Computed values

compound, space group, case, functional, calculated Eg [eV]
PPbS3, -, "isolated sheet, using the SnPS3 cell parameters", HSE06@PBE, 2.88
BiCl9SbTl3, "P3m1, trigonal", -, HSE06@PBE, 3.34